DFT results

At the HSE06 hybrid DFT level, Ba₃YIr₂O₉ [P3̄m1] shows a calculated E_g of 0.47 eV. According to HSE06 hybrid DFT, FeWO₃F₂ [Cmcm] has a calculated E_g of 2.46 eV. At the r2SCAN+rVV10 level, Nd₂USe₅ [Pnma] (remark: 4f levels left out) shows a calculated E_g of 0.30 eV. According to HSE06 hybrid DFT, Ba₂ThIrO₆ [Fm3̄m] has a calculated E_g of 0.66 eV. At the HSE06 hybrid DFT level, K₂PuO₂F₄ [C2/m] shows a calculated E_g of 3.94 eV. According to HSE06 hybrid DFT, yttrium aluminum garnet (Y₃Al₅O₁₂) has a calculated E_g of 6.25 eV. Experiment gives it an optical gap of 6.2 eV (garnet, approximate, ultraviolet absorption). At the HSE06 hybrid DFT level, MgCrSe2 [P4/mmm] shows a calculated E_g of 0.00 eV. At the r2SCAN meta-GGA level, Y3Au2Al7 [Cmmm] shows a calculated E_g of 0.00 eV.